DFT results

Within r2SCAN, TiSn7O16 (Immm) is found to have a net magnetic moment μ of 0.00 μ_B/atom. NaLiZnTe2 (P3m1) was studied in r²SCAN+rVV10, where its volume equals 25.7 Å³ per atom.